InAlO₃ (R3m) by r2SCAN → theoretical bandgap 2.64 eV